Task: estimate the MACE-MPA-0 (machine-learned potential) result for SiO2 (I41/amd).
Answer: energy relative to the C2221 structure 264.8 meV/atom